Calculated properties

Crystal	System	Theory	Remark	Shortest nonbonded distance from adsorbate Cl to surface O [Å]	Largest change in Si-Cl bond length on adsorption [Å]
SiCl4 on α-cristobalite SiO2(101) with 2.4 trimethylsiloxy and 2.4 OH groups per nm²	molecular adsorption, coverage 0.61 nm⁻²	r2SCAN+rVV10	distant slab atoms move, so it may depend on the cell's size; one of several forms of this termination	3.09	0.006